First-principles data

* bixbyite indium oxide (Ia$\bar{3}$), complex of substitutional magnesium on the indium site and an indium monovacancy (Mg$_\text{In}$–V$_\text{In}$), charge -1, spin 1/2, on the In site with 6 O at a mean 2.18 Å and the In site with 6 O at a mean 2.19 Å, about C1 symmetry, nucleus: In with 6 O at 2.11 to 2.47 Å, 2.47 Å from the atom with the most spin: HSE (remark: the isotropic part lacks core polarization) principal ¹¹⁵In hyperfine value (smallest in size) -36.0 MHz, principal ¹¹⁵In hyperfine value (middle in size) -36.8 MHz, principal ¹¹⁵In hyperfine value (largest in size) -37.7 MHz
* IGZO (P2/m), zinc antisite on the indium site (Zn$_\text{In}$), Ga and Zn ordered in rows, charge +1, spin 1, on the In site with 6 O at a mean 2.19 Å, about Cs symmetry, nucleus: In with 6 O at 2.16 to 2.23 Å, 3.86 Å from the atom with the most spin, mean of 2 alike: HSE (remark: the isotropic part lacks core polarization) principal ¹¹⁵In hyperfine value (smallest in size) -25.8 MHz, principal ¹¹⁵In hyperfine value (middle in size) -26.2 MHz, principal ¹¹⁵In hyperfine value (largest in size) -26.9 MHz